DFT results

Task: estimate the MACE-MPA-0 (machine-learned potential) result for orthorhombic TaVPt4Ni2 in C222.
Answer: mixing enthalpy with respect to I-4m2 TaPt2Ni and I-4m2 VPt2Ni 20.27 meV/atom